DFT results

Crystal	Functional	Remark	Result
surface reaction SiHCl_ads → SiH_ads + Cl_ads on NiSi(111), Ni/Si termination	rev-vdW-DF2	-	Si-Cl bond length in the transition state (breaking bond) 2.39 angstrom; absolute value of the transition-state imaginary frequency, frozen slab 37 cm⁻¹; q$_{ads}$(TS), net Bader charge -0.25 e; ZPE(TS) − ZPE(reactant state) -0.02 eV
the reaction SiCl2N(CH3)2* → SiClN(CH3)2* + Cl* on Si-terminated NbSi2(10-12)	rev-vdW-DF2	-	Si-Cl bond length in the transition state (breaking bond) 2.69 angstrom; absolute value of the transition-state imaginary frequency, frozen slab 96 cm⁻¹; q$_{ads}$(TS), net Bader charge -0.88 e; ZPE(TS) − ZPE(reactant state) -0.03 eV
SiCl2CH3* ⟶ SiClCH3* + Cl* at the Ni-terminated (100) facet of δ-phase Ni2Si (lattice constants b < a < c)	rev-vdW-DF2	-	Si-Cl bond length in the transition state (breaking bond) 2.99 angstrom; absolute value of the transition-state imaginary frequency, frozen slab 67 cm⁻¹; q$_{ads}$(TS), net Bader charge -0.15 e; ZPE(TS) − ZPE(reactant state) -0.01 eV
the reaction SiCl3F* → SiCl2F* + Cl* on Si-terminated PtSi(011) (axes b < a < c)	rev-vdW-DF2	-	Si-Cl bond length in the transition state (breaking bond) 2.11 angstrom; absolute value of the transition-state imaginary frequency, frozen slab 57 cm⁻¹; q$_{ads}$(TS), net Bader charge -0.27 e; ZPE(TS) − ZPE(reactant state) -0.02 eV
the reaction SiClF2* → SiF2* + Cl* on Si-terminated C54-TiSi2(111)	rev-vdW-DF2	the saddle has no imaginary mode on a rigid slab	Si-Cl bond length in the transition state (breaking bond) 3.82 angstrom; q$_{ads}$(TS), net Bader charge -0.88 e; ZPE(TS) − ZPE(reactant state) -0.02 eV